First-principles data

## thermal-mode ALD Ru on Ru(10-15) (precursor: RuO4, co-reactant: N2H4), doses: 10 Pa for 2 s then 100 Pa for 10 s, with 5 s purges
a mean-field microkinetic model on r2SCAN+rVV10//rev-vdW-DF2 (worse than guessing on published processes) results
remark: this model missed its lab check; every site acts as a step edge in the model; no growth of Ru; that may be false, as this functional puts deposition too far uphill
net Ru growth per cycle (100 °C): 0.00 atoms/nm²
net Ru growth per cycle (200 °C): 0.014 atoms/nm²